## ThCr2Si2-type BaNi$_2$As$_2$
r2SCAN meta-GGA results
ΔE$_f$: -0.8 eV/atom

## Cu13Ge2 (C2/m)
r2SCAN meta-GGA results
ΔE$_f$: 0.0 eV/atom

## WMoNiP$_3$ (C2/m)
r2SCAN meta-GGA results
ΔE$_f$: -0.5 eV/atom

## GeNbTe$_6$ (C2/m)
r²SCAN+rVV10 results
ΔE$_f$: -0.2 eV/atom